r²SCAN+rVV10 predicts that the (100) surface of Ti3Ga [Pmmn] (9.2 Å film) has a work function of 4.4 eV.

r²SCAN gives Nb$_{2}$PtNi [No. 123] a lattice constant a of 3.892 Å and a lattice constant c of 4.006 Å.